Hg₂Cd₂S₃Se (Pm, #6), -2.25% isotropic strain within the (010) plane | r²SCAN | energy relative to the unstrained cell 6.993 meV/atom | mean in-plane stress, positive in tension -1.769 GPa
AlPd₂Y (P6₃/mmc, #194), +1% isotropic strain within the (0001) plane | PET-OMAD-S (machine-learned potential) | energy relative to the unstrained cell 2.186 meV/atom | mean in-plane stress, positive in tension 1.837 GPa
Cu₃Co₄Fe (Pmmm, #47), +2% isotropic strain within the (100) plane | EAM (force field) | energy relative to the unstrained cell 2.884 meV/atom | mean in-plane stress, positive in tension 1.804 GPa
Zn₄CdO₅ (Immm, #71), uniaxial ε_[010] = +4.5%, ε_⊥ = 0 | DFT-LDA | energy relative to the unstrained cell 15.99 meV/atom | uniaxial stress, positive in tension 10.36 GPa
NiCoW₂Nb₄ (R-3m, #166), -1% isotropic strain within the (0001) plane | MACE-MPA-0 (machine-learned potential) | energy relative to the unstrained cell 2.957 meV/atom | mean in-plane stress, positive in tension -3.007 GPa
Pd₃Pt₂Fe₃ (P-4m2, #115), +1.5% isotropic strain within the (001) plane | MACE-MPA-0 (machine-learned potential) | energy relative to the unstrained cell 4.324 meV/atom | mean in-plane stress, positive in tension 3.069 GPa
Zn7Cu (Fmmm), -4.5% biaxial strain in the (010) plane | r²SCAN | energy relative to the unstrained cell 29.05 meV/atom | mean in-plane stress, positive in tension -8.982 GPa
PtHf₂Se₃Te₃ (Cm, #8), uniaxial ε_[100] = +1.6%, ε_⊥ = 0 | r2SCAN+D3(BJ) | energy relative to the unstrained cell 0.637 meV/atom | uniaxial stress, positive in tension 0.505 GPa
Zn₄S₂SeTe (P3m1, #156), +1% [0001] uniaxial strain | GGA-PBEsol | energy relative to the unstrained cell 0.631 meV/atom | uniaxial stress, positive in tension 1.095 GPa
Au5Zn3 (P4/mmm), +0.5% biaxial strain in the (001) plane | PET-MAD-S 1.6 (machine-learned potential) | energy relative to the unstrained cell 0.127 meV/atom | mean in-plane stress, positive in tension 0.255 GPa
PtHf₃S₂Se₆ (P2/m, #10), uniaxial ε_[010] = +1%, ε_⊥ = 0 | r2SCAN+D3(BJ) | energy relative to the unstrained cell 0.991 meV/atom | uniaxial stress, positive in tension 1.430 GPa
3C-Ag, -0.75% isotropic strain within the (111) plane | MS-PBEl (remark: doubtful: the k-mesh, or the interpolation on it, may be too coarse) | energy relative to the unstrained cell 1.042 meV/atom | mean in-plane stress, positive in tension -1.450 GPa